Simulation summary

1. Ga2AlAsSe3 (Cm), (010) surface, 9.7 Å film: DFT (LDA) (remark: doubtful: the cell's symmetry or starting geometry may have kept it from a lower structure) calculated band gap 0.8 eV
2. HgCrF6 (#148): DFT-HSE06 (remark: doubtful) calculated widest gap near the Fermi level 2.888 eV
3. La3ScAl4O12 (Im-3m): DFT-PBEsol highest zone-centre vibration of the computed cell 773.4 cm⁻¹
4. (100) antiperovskite Cr3NAs surface, 5.3 Å thick film: DFT-PBEsol (remark: doubtful: the cells may be in different spin or electronic states, so their differences needn't come from the stated change) surface energy 1.8 J/m²
5. ordered In0.25Ga0.25Al0.5P (#25), neutral native aluminum interstitial, 64-atom host supercell: DFT-r2SCAN largest shift of a host atom 2.534 Å
6. (110) NpTe surface (#225), 4.3 Å thick film: DFT-PBEsol net magnetic moment 2.5 μB per atom
7. Fe2NiTe2 (#72): r2SCAN+D3(BJ) volume 20 Å³ per atom
8. BaPdCu5P2 (#123), neutral phosphorus-site vacancy, 36-atom host supercell: TM density of states within about 0.4 eV of the Fermi level 0.351 states/eV per atom